Crystal; Case; Theory; Remark; Mean electronic polarisability at zero frequency [Å³]
gaseous SeMe(tBu); name: (tert-butyl)(methyl)selenium; ωB97M-V without VV10//ωB97X-D3(BJ); not checked against measurements; 13.9
gaseous CrO2(OEt)2; name: diethoxodioxochromium; ωB97M-V without VV10//ωB97X-D3(BJ); not checked against measurements; 14.8
gaseous CoCl2(thf); name: dichloro(tetrahydrofuran)cobalt; ωB97M-V without VV10//ωB97X-D3(BJ); not checked against measurements; 15.7
gaseous AsH2(hmds); name: (bis(trimethylsilyl)amino)arsine; ωB97M-V without VV10//ωB97X-D3(BJ); not checked against measurements; 23.8